Nb₂MoAl₂ (space group P1̄, No. 2); PBEsol; volume: 16.1 Å^3/atom